Calculated properties

PBEsol gives Cu2 Mg1 S1 Si1 Te3 (space group Cm, monoclinic) a me* of 0.15 m₀.
vdW-DF2 predicts that Ag1 Sn1 Te3 Y1 (space group P21/m, monoclinic) (remark: doubtful: it includes the strain energy of another functional's geometry) has an E_f of -0.61 eV per atom.
r2SCAN+rVV10 predicts that Co6 Ni1 Pd1 (space group P3m1, trigonal) has a DOS near EF (about ±0.4 eV) of 0.827 states/eV per atom, a spin polarisation near the Fermi level of -66.68 % and a largest local magnetic moment (spin contribution) of 2.041 μ_B.
PBEsol predicts that Ag5 Se6 Sn1 (space group C2/m, monoclinic) has an E_f of -0.13 eV per atom.
vdW-DF3-opt2 predicts that a two-dimensional crystal of Hf1 Nb1 S6 Zr1 (space group P312, trigonal) (4 layers thick) has a DOS near EF (about ±0.2 eV) of 0.493 states/eV per atom.
rVV10 gives the Te_Br defect in Br1 I1 O2 Y2 (space group P4mm, tetragonal) (substituted fraction x = 1/4) an energy of substitution of 2.96 eV.
HSE06 predicts that the neutral V_Se defect in Ag1 Cs1 Mg1 Se2 (space group C2/m, monoclinic) (30 atoms per supercell) has a calculated largest gap near EF of 2.255 eV and a calculated HOMO-LUMO energy gap ΔEHL of 2.255 eV.
MS-B86bl gives Cu2 Ni1 Si1 (space group I-4m2, tetragonal) (remark: doubtful: it includes the strain energy of another functional's geometry) an E_f of -0.20 eV per atom.
MACE-MPA-0 (machine-learned potential) gives Ru4FeAl5 (space group P4/mmm) a VRH shear modulus G of 108.8 GPa, a polycrystalline Young's modulus (Hill) of 264.6 GPa, a single-crystal elastic constant C11 of 282.5 GPa, a single-crystal elastic constant C12 of 80.67 GPa, a single-crystal elastic constant C13 of 92.95 GPa and a single-crystal elastic constant C33 of 304.4 GPa.
HISS predicts that the (10-10) surface plane of Fe3 Si1 Zr2 (space group P63/mmc, hexagonal) (slab thickness = 4.3 Å) (remark: doubtful: it includes the strain energy of another functional's geometry) has a surface energy per unit area of 2.08 J m⁻².
r2SCAN predicts that the Ga_Si defect (site 6 of 9) in silicon (space group P21/m, monoclinic) (substituted fraction x = 1/36) has an energy of substitution of 0.78 eV.
optB88-vdW gives Cu5 Pd6 Ta1 (space group Cmmm, orthorhombic) a DOS near EF (about ±0.4 eV) of 0.356 states/eV per atom.